Computed values

Q: What does r2SCAN+rVV10 give for CsRbS (space group P4/nmm)?
A: The theoretical energy band gap is 2.66 eV.